alpha-Al2O3 (space group R-3c), Si on Al's site next to interstitial H, charge -1, spin 1/2, about C3 symmetry, nucleus: Al with 6 O at 1.88 to 1.96 Å, 3.1 Å from the atom with the most spin by HSE06 hybrid DFT (remark: the isotropic part lacks core polarization) → ²⁷Al isotropic hyperfine coupling constant -5.49 MHz, ²⁷Al anisotropic hyperfine constant b (A∥ = a + 2b) 0.78 MHz
AlN (aluminum nitride), C replacing Al, charge +2, spin 1/2, about Cs symmetry, nucleus: Al with 4 N at 1.85 to 2.04 Å, 5.15 Å from the atom with the most spin, mean of 2 alike by PBEsol on HSE06 geometries (remark: the isotropic part lacks core polarization) → ²⁷Al isotropic hyperfine coupling constant -1.75 MHz, ²⁷Al anisotropic hyperfine constant b (A∥ = a + 2b) 0.23 MHz